DFT results

crystal & system & functional & remark & result \\
\hline
clean Si(001)-2×1 & reaction Si2H6(g) → Si2H5* + H* (dissociative adsorption; Si2H5 goes to the Ge atom and H to the Si atom) at the two atoms of one dimer (bare Si and bare Ge), 2.36 nm² cell & transition-state theory on HSE06-D3(BJ)//r2SCAN+rVV10 & r2SCAN+rVV10 missed its lab check on barriers & log₁₀ of the first-order rate constant for reaction from the adsorbed state, in s⁻¹, at 800 °C 9.9; log₁₀ of the first-order rate constant for reaction from the adsorbed state, in s⁻¹, at 1000 °C 10.2 \\
H-terminated Si(001)-(2×1) under +3.0% in-plane strain & reaction H* + H* → H2(g) (recombinative desorption) at the two atoms of one dimer (Si-H and Si-H), 2.51 nm² surface cell & transition-state theory on HSE06-D3(BJ)//r2SCAN+rVV10 with a CCSD(T) cluster correction & r2SCAN+rVV10 missed its lab check on barriers & log10 of the rate coefficient for crossing the barrier, in s⁻¹, at 400 °C -7.5; log10 of the rate coefficient for crossing the barrier, in s⁻¹, at 600 °C -2.7; log10 of the rate coefficient for crossing the barrier, in s⁻¹, at 800 °C 0.4; log10 of the rate coefficient for crossing the barrier, in s⁻¹, at 1000 °C 2.4 \\
NH2-functionalized α-cristobalite SiO2(101) with 4.9 groups/nm² & reaction N-H* + Si2Cl6 → N-Si(SiCl3)Cl2* + HCl (first ligand exchange; SiCl3 = trichlorosilyl), 1.63 nm² surface cell & transition-state theory on rev-vdW-DF2//r2SCAN+rVV10 & r2SCAN+rVV10 missed its lab check on barriers; a higher saddle may lie on the way; the products lie above the transition state; the surface is metastable, as it has a lower form & log₁₀ of the first-order rate constant for reaction from the adsorbed state, in s⁻¹, at 400 °C 10.8 \\
β-Si3N4(0001) with 6.0 NH2 and 6.0 NH per nm² & etch step (*N)2(*NH)Ge(NH2) + HF(g) + H2O(g) → (*N)2(*NH)GeF + H2O(g) + NH3(g) (HF replacing NH2, with H2O as the proton's relay; Ge in place of the reacting Si atom), 1.50 nm² cell & transition-state theory on rev-vdW-DF2//r2SCAN+rVV10 & r2SCAN+rVV10 missed its lab check on barriers & base-10 logarithm of the first-order rate constant in s⁻¹ for reaction of the adsorbed reactant at 25 °C -1.4; base-10 logarithm of the first-order rate constant in s⁻¹ for reaction of the adsorbed reactant at 250 °C 4.4; base-10 logarithm of the first-order rate constant in s⁻¹ for reaction of the adsorbed reactant at 600 °C 7.5 \\